DFT results

an O vacancy near the interface of amorphous HfO2 on amorphous In2O3, 6.5 Å into the amorphous In2O3 from interface 2, total charge 0, reaction: the O vacancy + H2 → 2 H on its cations by r2SCAN+rVV10 + transition-state theory with a kT/h prefactor (remark: one path at one site in one model; not checked against measurements) => base-10 logarithm of the zero-point-corrected forward rate in s⁻¹ at 125 °C 8.7, base-10 logarithm of the zero-point-corrected forward rate in s⁻¹ at 400 °C 10.7, common logarithm of the zero-point-corrected back-reaction rate in s⁻¹ at 125 °C 4.6, common logarithm of the zero-point-corrected back-reaction rate in s⁻¹ at 400 °C 8.3